Compound	Space group	Case	Method	Surface energy [J/m2]
ThRhGa	P-62m	(10-10) surface, 12.3 Å film	PET-OMat-S (machine-learned potential)	1.27